First-principles data

monoclinic ordered Ga₀.₅Al₀.₅Cl₂ in #14, Se substituting for Cl (SeCl) (site 2 of 4), 1/16 substitution by r2SCAN+rVV10 -> energy of substitution 2.39 eV
orthorhombic AlV₅ in #65, (100) surface, t_film = 4.3 Å by DFT (LDA) -> density of states within about 0.2 eV of the Fermi energy 1.274 states/eV per atom
monoclinic AsSbSe₂Y₄ in #10, Ga substituting for As (GaAs), 1/4 substitution by DFT (LDA) (remark: doubtful: it includes the strain energy of another functional's geometry) -> energy of substitution 2.09 eV
B20 nickel monosilicide in #198, Al substituting for Si (AlSi), 1/16 substitution by DFT (LDA) (remark: doubtful: the average over energy may be far from the value at the Fermi level itself, and can even change the other way) -> density of states within about 0.4 eV of the Fermi energy 0.343 states/eV per atom